Computed values

compound	system	functional	remark	+1/-1 trap level above the valence band edge of amorphous InGa₃Zn₂O₈ [eV]
Ga substituting for Hf near the a-HfO₂/a-InGa₃Zn₂O₈ interface	at a depth of 1.5 Å in amorphous HfO₂ from interface 2, 6-fold coordinated by O	HISS	one site in one model; involves a charge at which the stack's own anions bond to each other; the same calculation in HSE06 missed its lab check	1.85